Computed values

A pair made of Ca at the Hf position and Ba at the Hf position (CaHf–BaHf) in m-hafnium dioxide was studied in DFT-HSE06 (remark: the host may rearrange around Ba_Hf–Ca_Hf(-2)), where its metastable transition level above valence band (-1/-2) equals 1.21 eV, its metastable transition level below conduction band (-1/-2) equals 4.48 eV, its metastable transition level above valence band (-2/-3) equals 2.37 eV and its metastable transition level below conduction band (-2/-3) equals 3.32 eV.

Within DFT-HSE06, a pair made of Sc at the Zr position and Hf at the Zr position (ScZr–HfZr) in m-zirconium oxide is found to have a metastable transition level above valence band (+2/+1) of 0.23 eV, a metastable transition level below conduction band (+2/+1) of 4.97 eV, a metastable transition level above valence band (+1/0) of 0.24 eV and a metastable transition level below conduction band (+1/0) of 4.97 eV.